Calculated properties

At the r2SCAN+rVV10 level, lanthanum-doped wurtzite AlN (25% of cation sites) (σ = 0, Al₃₆La₁₂N₄₈ SQS (one configuration), homogeneous P reversal, wurtzite → h-BN-like → inverted wurtzite) shows a mean anion–cation relative displacement of 1.226 angstrom and an effective charge per anion over the polarisation reversal path of -2.96 e.

At the HSE06 + Boltzmann transport with a constant mean free path level, B2 LiPd (cell and coordinates from the r²SCAN meta-GGA) (remark: the same calculation in r2SCAN missed its lab check) shows an apparent carrier density 1/(e·abs(⟨RH⟩)) at 295 K of 3.99 ×10²² cm⁻³ and a Hall mobility at 295 K divided by the mean free path in nm of 1.44 cm2/V·s.

According to scalar-relativistic ωB97M-V, an isolated pair of neutral Zr and Cd atoms (lowest electronic state found, classical scattering by the repulsive part of the potential, by centre-of-mass energy) (remark: not checked against measurements) has a momentum-transfer cross section at 100 eV of 5.05 Å², a momentum-transfer cross section at 300 eV of 3.18 Å², a momentum-transfer cross section at 1000 eV of 1.81 Å² and a momentum-transfer cross section at 3000 eV of 0.969 Å².

According to DD-RSH-CAM, an Ar interstitial defect in B-tantalum(V) oxide (remark: this charge state isn't settled) has a nearest-neighbour distance dNN of Ar (neighbour: O), charge +4 of 2.54 angstrom, a nearest-neighbour distance dNN of Ar (neighbour: O), charge +3 of 2.56 angstrom, a nearest-neighbour distance dNN of Ar (neighbour: O), charge 0 of 2.34 angstrom and a nearest-neighbour distance dNN of Ar (neighbour: O), charge -1 of 2.34 angstrom.

According to HSE06, a Ti interstitial defect in GaN (gallium(III) nitride) (charge +3, spin 1/2, about Cs symmetry, nucleus: Ga with 4 N at 1.84 to 2.04 Å and 1 Ti at 2.51 Å, 2.51 Å from the atom with the most spin, mean of 2 alike) (remark: the isotropic part lacks core polarization) has a principal value of A(⁶⁹Ga) closest to zero of -11.5 MHz, a gallium-69 hyperfine parameter along the principal axis of second-strongest coupling of -14.9 MHz and a largest-magnitude principal value of the ⁶⁹Ga hyperfine tensor of -16.4 MHz.

At the RPBE level, Ru in P63/mmc (in compression along [0001], other stresses relaxed) shows a compressive Cauchy stress at a compressive strain of 12% of 63.0 GPa, a compressive Cauchy stress at a compressive strain of 14% of 66.0 GPa, a compressive Cauchy stress at a compressive strain of 16% of 64.5 GPa and a compressive Cauchy stress at a compressive strain of 18% of 47.2 GPa.

At the ωB97M-V//ωB97X-D3(BJ) level, the reaction SiF₃(OSiH₃)⁺(g) → SiF₂(OSiH₃)(g) + F⁺(g) (remark: not checked against measurements) shows a dissociation energy (T = 0 K) of 13.29 eV.

According to LDA + Landauer transport, the bcc Mo(110) / 9 atomic planes of O-terminated monoclinic MoO2(010) / bcc W(110) junction (layers named in order from the bottom, domain matching 12:3:12 in surface cells, strain within 3.8%, close-packed rows offset in azimuth by 12° then 12° relative to the preceding layer) (remark: the same calculation in r2SCAN missed its lab check on sharp joins of pure metals; an idealized interface; a layer is distorted or partly rebuilt; its magnetic state is unsure; a lower structure may exist) has a specific resistance of 3.79 fΩ m², a ⟨R⟩ for electrons impinging from the bottom Mo lead of 82.8 %, a mean electron reflection probability for incidence from the upper W of 77.5 % and an area-normalized Landauer conductance of 0.2118 ×10¹⁵ S/m².

At the r2SCAN+rVV10 level, one fluorine atom on suspended graphene containing a single carbon vacancy (remark: r2SCAN+rVV10 missed the one such barrier measured; only between two bound sites, not for getting free) shows a barrier to cross the sheet from the site where it first adsorbs of 2.74 eV.

According to RPBE//r2SCAN+rVV10, the reaction I* + H* → HI(g) (recombinative desorption) at the two atoms of one dimer (Si-I and Ge-H) on otherwise uncovered silicon (001) surface with 2×1 periodicity (2.36 nm² simulation cell) (remark: not checked against measurements) has a reaction energy to the separated products of 1.86 eV.

At the r2SCAN on r2SCAN+rVV10 geometries level, intact adsorbed PF5 on (0001)-oriented α-Al₂O₃ with its surface hydroxylated to 15.3 bridging OH per nm² (coverage = 0.73/nm2) (remark: at best metastable, as a reacted form is lower; a bond of the surface opens) shows a ΔVL on adsorption with respect to the adsorbate-free substrate of 1.26 eV.

At the RPBE + defect scattering theory level, an O interstitial defect in Ta₂Si (ditantalum silicide) in No. 140 (remark: not checked against measurements; spin-orbit coupling would change it) shows an isotropic average of the dilute-limit defect resistivity per at.% of 28.7 μΩ cm per at.%.

At the r2SCAN+rVV10 level, one Fe atom on free-standing monolayer 1T-PtS2 with two S vacancies, one in each face and as close as they can be (where it lands) shows a QTAIM charge of Fe of 0.81 e, a m_Hirshfeld(Fe) of 3.40 μB, a total magnetic moment of 4 μB and a shortest Fe–Pt interatomic distance of 2.39 angstrom.

According to r2SCAN+rVV10, AlN (wurtzite), Ca content 4.17% and Hf content 4.17% of cation sites (zero pressure, single Al₄₄Ca₂Hf₂N₄₈ SQS realization, lowest switching path found with all atoms free to move independently, 48 f.u.) has a saddle-point volume per cation site of 21.92 Å³, a c/a ratio at the transition state of 1.597 and a theoretical band gap (at the transition state) of 3.67 eV.

At the r2SCAN on HSE06 geometries level, substitutional Ti on the Hf site complexed with a H interstitial defect in monoclinic hafnium dioxide in No. 14 (charge 0, spin 1/2, about C1 symmetry, nucleus: O with 1 H at 0.99 Å, 1 Ti at 2.15 Å and 2 Hf at 2.18 to 2.25 Å, 2.15 Å from the atom with the most spin) shows an eQV_zz/h at the ¹⁷O nucleus of -6.05 MHz and a net spin within the atom's Voronoi cell of 0.007 electrons.

According to r2SCAN+rVV10, the reaction N-H* + Mo(NtBu)2(NMe2)2 → N-Mo(NtBu)2(NMe2)* + HNMe2 (Mo(NtBu)2(NMe2)2 = bis(tert-butylimido)bis(dimethylamido)molybdenum) on a-Si₃N₄ slab terminated by NH₂ (4.3 nm⁻²) and NH (4.3 nm⁻²) (2.33 nm² periodic slab model) (remark: one patch of a glass that a learned potential made; the slab has a lower form) has a Bader partial charge on the reacting Mo atom in the transition-state structure of 2.28 e.